Calculated properties

| crystal | space group | functional | total magnetic moment per atom [μB/atom] |
|---|---|---|---|
| Rh$_{3}$ScSi$_{2}$ | P6/mmm | PBE | 0.00 |
| ZnLi$_{2}$Ge | Pmmn | r2SCAN | 0.00 |